{"formula": "Rb4GaTaF12", "sg": "No. 164", "xc": "HSE", "computed band gap E_g [eV]": 6.19}
{"formula": "potassium hexachlorotellurate (K2TeCl6)", "sg": "No. 14", "xc": "r²SCAN", "formation energy per atom [eV per atom]": -1.45}